When CoMn$_{7}$ (Fm$\bar{3}$m, #225) is calculated with DFT-PBEsol, the B$_{0}$ is 259 GPa.